When the surface reaction CH3CO_ads → CH3_ads + CO_ads over Ir(211) is calculated with rev-vdW-DF2, the C-C distance in the transition state (breaking bond) is 1.80 Å, the magnitude of the transition state's imaginary frequency (rigid slab) is 365 cm-1, the net Bader charge on the adsorbate in the transition state is -0.10 e and the zero-point correction to the forward barrier is -0.05 eV.

We ran rev-vdW-DF2 on decomposition of adsorbed (CH3)3CNH to adsorbed CH3C(CH3)NH and adsorbed CH3 on N/Ti-terminated TiN(100) and found that its C-C distance in the transition state (breaking bond) is 2.29 Å, its magnitude of the transition state's imaginary frequency (rigid slab) is 524 cm-1, its net Bader charge on the adsorbate in the transition state is -0.57 e and its zero-point correction to the forward barrier is -0.09 eV.

When the surface reaction CCHC(C)CH(C)O_ads → CCHC(C)CHO_ads + C_ads over Ru(10-11) is calculated with rev-vdW-DF2, the C-C distance in the transition state (breaking bond) is 2.01 Å, the magnitude of the transition state's imaginary frequency (rigid slab) is 407 cm-1, the net Bader charge on the adsorbate in the transition state is -2.03 e and the zero-point correction to the forward barrier is -0.06 eV.

When decomposition of adsorbed CH2CCC to adsorbed CH2C and adsorbed C2 on Ni/Si-terminated NiSi(111) is calculated with rev-vdW-DF2 (remark: the surface itself rearranges; the barrier may be far too high, as the path may not begin at the reactant's lowest pose), the C-C distance in the transition state (breaking bond) is 2.08 Å, the magnitude of the transition state's imaginary frequency (rigid slab) is 321 cm-1, the net Bader charge on the adsorbate in the transition state is -2.82 e and the zero-point correction to the forward barrier is -0.12 eV.

We ran rev-vdW-DF2 on CHC* → CH* + C* on Si-terminated NiSi2(111) (remark: the surface itself rearranges) and found that its C-C distance in the transition state (breaking bond) is 1.95 Å, its magnitude of the transition state's imaginary frequency (rigid slab) is 339 cm-1, its net Bader charge on the adsorbate in the transition state is -2.79 e and its zero-point correction to the forward barrier is -0.06 eV.

We ran rev-vdW-DF2 on the reaction cyclo[C(CCH3)CCHCHCH]* → cyclo[CCCHCHCH]* + CH3C* on Si-terminated CoSi2(111) and found that its C-C distance in the transition state (breaking bond) is 2.37 Å, its magnitude of the transition state's imaginary frequency (rigid slab) is 245 cm-1, its net Bader charge on the adsorbate in the transition state is -2.25 e and its zero-point correction to the forward barrier is -0.08 eV.

We ran rev-vdW-DF2 on dissociation of adsorbed C2H2 into 2 adsorbed CH on Rh(111) and found that its C-C distance in the transition state (breaking bond) is 2.31 Å, its magnitude of the transition state's imaginary frequency (rigid slab) is 226 cm-1, its net Bader charge on the adsorbate in the transition state is -0.46 e and its zero-point correction to the forward barrier is -0.06 eV.

When the reaction CCHCHCCHC* → CHCCHCHC* + C* on Si-terminated C49-TiSi2(021) (axes a < c < b) is calculated with rev-vdW-DF2, the C-C distance in the transition state (breaking bond) is 2.14 Å, the magnitude of the transition state's imaginary frequency (rigid slab) is 376 cm-1, the net Bader charge on the adsorbate in the transition state is -5.28 e and the zero-point correction to the forward barrier is -0.11 eV.

We ran rev-vdW-DF2 on the surface reaction CHCCHCCH_ads → CHCCH_ads + CHC_ads over Mo(321) and found that its C-C distance in the transition state (breaking bond) is 1.95 Å, its magnitude of the transition state's imaginary frequency (rigid slab) is 355 cm-1, its net Bader charge on the adsorbate in the transition state is -2.77 e and its zero-point correction to the forward barrier is -0.11 eV.

When the reaction CH3CH* → CH3* + CH* on Si-terminated ZrSi2(021) (axes c < a < b) is calculated with rev-vdW-DF2, the C-C distance in the transition state (breaking bond) is 2.32 Å, the magnitude of the transition state's imaginary frequency (rigid slab) is 418 cm-1, the net Bader charge on the adsorbate in the transition state is -1.50 e and the zero-point correction to the forward barrier is -0.10 eV.

When CH2CHCH2* → CH2CH* + CH2* on Ni-terminated δ-Ni2Si(100) (lattice parameters b < a < c) is calculated with rev-vdW-DF2, the C-C distance in the transition state (breaking bond) is 2.10 Å, the magnitude of the transition state's imaginary frequency (rigid slab) is 238 cm-1, the net Bader charge on the adsorbate in the transition state is -0.90 e and the zero-point correction to the forward barrier is -0.07 eV.

We ran rev-vdW-DF2 on the reaction CHCHCHCHC* → CHCHCH* + CHC* on Si-terminated PtSi(011) (axes b < a < c) and found that its C-C distance in the transition state (breaking bond) is 2.15 Å, its magnitude of the transition state's imaginary frequency (rigid slab) is 416 cm-1, its net Bader charge on the adsorbate in the transition state is -2.15 e and its zero-point correction to the forward barrier is -0.16 eV.

We ran rev-vdW-DF2 on the reaction (Cp)* → CHCHCHCHCH* on Si-terminated MnP-type RhSi(011) (axes b < a < c) and found that its C-C distance in the transition state (breaking bond) is 2.73 Å, its magnitude of the transition state's imaginary frequency (rigid slab) is 129 cm-1, its net Bader charge on the adsorbate in the transition state is -1.28 e and its zero-point correction to the forward barrier is -0.11 eV.

We ran rev-vdW-DF2 on the reaction CH3C(CH)CH* → CH3CCH* + CH* on Al/Ni-terminated NiAl(110) and found that its C-C distance in the transition state (breaking bond) is 1.90 Å, its magnitude of the transition state's imaginary frequency (rigid slab) is 372 cm-1, its net Bader charge on the adsorbate in the transition state is -2.24 e and its zero-point correction to the forward barrier is -0.07 eV.

When CHC* → CH* + C* on Si-terminated NbSi2(10-12) is calculated with rev-vdW-DF2, the C-C distance in the transition state (breaking bond) is 2.00 Å, the magnitude of the transition state's imaginary frequency (rigid slab) is 347 cm-1, the net Bader charge on the adsorbate in the transition state is -2.72 e and the zero-point correction to the forward barrier is -0.09 eV.

We ran rev-vdW-DF2 on the surface reaction CHCO_ads → CH_ads + CO_ads over W(110) and found that its C-C distance in the transition state (breaking bond) is 1.92 Å, its magnitude of the transition state's imaginary frequency (rigid slab) is 341 cm-1, its net Bader charge on the adsorbate in the transition state is -1.58 e and its zero-point correction to the forward barrier is -0.05 eV.

We ran rev-vdW-DF2 on CCN* → CN* + C* on Al-terminated Al3Ti(110) (remark: a much lower path may exist) and found that its C-C distance in the transition state (breaking bond) is 2.18 Å, its magnitude of the transition state's imaginary frequency (rigid slab) is 311 cm-1, its net Bader charge on the adsorbate in the transition state is -4.16 e and its zero-point correction to the forward barrier is -0.09 eV.

When the reaction CH3C* → CH3* + C* on Al-terminated θ-CuAl2(001) is calculated with rev-vdW-DF2, the C-C distance in the transition state (breaking bond) is 2.28 Å, the magnitude of the transition state's imaginary frequency (rigid slab) is 379 cm-1, the net Bader charge on the adsorbate in the transition state is -2.42 e and the zero-point correction to the forward barrier is -0.11 eV.

We ran rev-vdW-DF2 on the reaction CH3C* → CH3* + C* on Ru/Si-terminated CsCl-type RuSi(110) and found that its C-C distance in the transition state (breaking bond) is 2.20 Å, its magnitude of the transition state's imaginary frequency (rigid slab) is 243 cm-1, its net Bader charge on the adsorbate in the transition state is -1.15 e and its zero-point correction to the forward barrier is -0.07 eV.